When Sc2Ge2Te5 [P-3m1] is calculated with LDA (remark: without LO-TO splitting), the highest phonon wavenumber at q = 0 (without LO–TO splitting) is 248 cm-1. We ran PBE on hafnium nitride (HfN) [P63/mmc, #194] (ε_[0001] = +0.8%, uniaxial) and found that its lowest optical phonon frequency at Γ (imaginary shown as negative) is 132.6 cm-1. When Ca2MgPdHg [Imm2] is calculated with LDA (remark: doubtful: it includes the strain energy of another functional's geometry), the formation energy per atom is -0.57 eV atom⁻¹. When molybdenum monocarbide (MoC) [P3m1, #156] is calculated with r²SCAN, the formation energy per atom is 0.13 eV atom⁻¹. Experimentally, MoC (simple hexagonal, P-6m2) has a formation enthalpy of -8.4 kJ/mol, or -0.0435 eV/atom (298 K). When nickel disilicide (NiSi2) [Fm-3m, #225] is calculated with AM05, the calculated bandgap energy is 0.00 eV. We ran PBE on Cu4CoNiSn2 [Amm2] (-2.4% uniaxial strain along [001]) and found that its longest Cu–neighbour distance in the first coordination sphere is 2.863 Å and its ⟨ε⊥⟩ is 0.809 %. When ZrSiO4 [I41/amd] (-4.5% uniaxial strain along [110]) is calculated with PBE, the ⟨ε⊥⟩ is 1.637 %. When Hf2CN [Cm, #8] is calculated with r²SCAN, the electronic DOS in a window of about ±0.4 eV centered on the Fermi energy is 0.323 states/eV per atom. When cesium hexafluoronickelate(IV) (Cs2NiF6) [Fm-3m, #225] is calculated with PBEsol, the unit cell dimension a is 8.837 Å, the ρ_calc is 4.220 g/cm^3 and the ⟨dNN⟩ is 2.095 Å. In the lab, it shows a = 8.92 Å (cubic). We ran PBE+U on CoEu2B10 [Pbam, #55] and found that its cell volume per atom is 10.4 Å^3/atom. When Ga5P2As3 [R3m] (-3% biaxial strain in the (0001) plane) is calculated with PBE, the cell volume per atom is 21.7 Å^3/atom. When Sn2ZrCo2 [I4/mmm, #139] is calculated with PBEsol, the ρ_calc is 8.495 g/cm^3, the ⟨dNN⟩ is 2.573 Å, the unit cell dimension a is 3.971 Å, the c is 11.07 Å and the average distance from the Sn site to its 5 nearest neighbors is 2.491 Å. When zinc tantalate (ZnTa2O6) [C2/m, #12] is calculated with AM05, the calculated Eg^dir is 3.968 eV. Experimentally, ZnTa2O6 (Pbcn) has a band gap of 4.36 eV. When InZnScC2 [P-4m2, #115] is calculated with PBE (remark: doubtful: the gap is so narrow that the bands may be inverted), the conduction-band effective mass is 0.09 m₀. We ran PBE0 on perovskite AlTi3N (6 GPa) and found that its calculated bandgap energy is 0.00 eV. When Nb3VO8 [C2/m] is calculated with SCAN, the magnetic moment is 0.29 Bohr magnetons per atom.